Task: estimate the RPBE at r2SCAN's lattice result for the N-Zn pair (N(O)–Zn(i)) in ZnO (charge state +1, C1 symmetry).
Answer: mean N–Zn distance (defect N to 3 Zn neighbours) 1.954 Å